Calculated properties

- MgO (magnesium oxide), Cr_Mg, minimum-energy configuration at every charge state: HSE06 (remark: the supercell may bias an open shell's anisotropy; not checked against measurements) lowest (most negative or least positive) strain derivative of the formation energy among defect orientations, (001) biaxial tension, q = 0 -79 meV/%, (dE_f/dε_∥)_max over orientations, (001) biaxial strain, tension positive, q = 0 32 meV/%, lowest slope of formation energy vs. tensile strain among defect orientations, uniaxial stress along [110], charge 0 -38 meV/%, highest slope of formation energy vs. tensile strain among defect orientations, uniaxial stress along [110], charge 0 15 meV/%
- quartz (silica) (P3221, #154), Pt_Si, minimum-energy configuration at every charge state: r²SCAN (remark: the spin is unsure; the supercell may bias an open shell's anisotropy; not checked against measurements) gradient of formation energy against tensile biaxial strain, (001) plane, charge +1, p-type limit (E_F at VBM) 66 meV/%, strain sensitivity of the defect formation energy under [100] uniaxial tensile stress, signed minimum over orientations (q = +1, Fermi level at VBM) -8 meV/%, max. dE_f/dε over orientations (uniaxial stress ∥ [100], tensile ε > 0, q = +1, E_F = E_VBM) 47 meV/%
- beta-gallium oxide, C_O–Mg_Ga, minimum-energy configuration at every charge state: HSE06 (remark: the pair may not be bound; the supercell may bias an open shell's anisotropy; not checked against measurements) gradient of formation energy against tensile biaxial strain, (001) plane, charge -2, p-type limit (E_F at VBM) -220 meV/%, slope of defect formation energy vs. tensile strain, uniaxial stress along [100], charge -2, Fermi level at the valence band edge -66 meV/%
- InGaZnO4 (IGZO) (P2/m, #10), Zn_In, cation-ordered cell, minimum-energy defect configuration for every charge state: r²SCAN (remark: the supercell may bias an open shell's anisotropy; not checked against measurements) strain derivative of the formation energy in charge state 0 under tensile biaxial strain in the (001) plane 78 meV/%, ∂E_form/∂ε for [100] uniaxial loading with free lateral relaxation, tensile strain positive, charge 0 19 meV/%
- beta-Si3N4 (P63/m), B on Si's site next to Si on N's site, in its lowest form at each charge: HSE06 (remark: the supercell may bias an open shell's anisotropy; not checked against measurements) gradient of formation energy against tensile biaxial strain, (001) plane, charge +1, p-type limit (E_F at VBM) -443 meV/%, strain sensitivity of the defect formation energy under [100] uniaxial tensile stress, signed minimum over orientations (q = +1, Fermi level at VBM) -144 meV/%, max. dE_f/dε over orientations (uniaxial stress ∥ [100], tensile ε > 0, q = +1, E_F = E_VBM) -102 meV/%
- o-hafnium oxide (Pca21, #29), C_O–C_O, minimum-energy configuration at every charge state: r²SCAN (remark: the supercell may bias an open shell's anisotropy; not checked against measurements) gradient of formation energy against tensile biaxial strain, (001) plane, charge +1, p-type limit (E_F at VBM) -331 meV/%, slope of defect formation energy vs. tensile strain, uniaxial stress along [100], charge +1, Fermi level at the valence band edge -133 meV/%
- bixbyite indium oxide (Ia-3, #206), V_O–V_O, minimum-energy configuration at every charge state: HSE06 (remark: the pair may not be bound; not checked against measurements) biaxial strain coefficient of the defect formation energy ((001) plane, tensile positive), lowest value over all orientations, charge state +4, Fermi energy at the valence-band edge -122 meV/%, biaxial strain coefficient of the defect formation energy ((001) plane, tensile positive), highest value over all orientations, charge state +4, Fermi energy at the valence-band edge -108 meV/%, strain sensitivity of the defect formation energy under [110] uniaxial tensile stress, signed minimum over orientations (q = +4, Fermi level at VBM) -85 meV/%, max. dE_f/dε over orientations (uniaxial stress ∥ [110], tensile ε > 0, q = +4, E_F = E_VBM) 3 meV/%
- m-zirconia, Cl_O–F_O, minimum-energy configuration at every charge state: r²SCAN (remark: the supercell may bias an open shell's anisotropy; not checked against measurements) gradient of formation energy against tensile biaxial strain, (001) plane, charge +1, p-type limit (E_F at VBM) -202 meV/%, slope of defect formation energy vs. tensile strain, uniaxial stress along [100], charge +1, Fermi level at the valence band edge 15 meV/%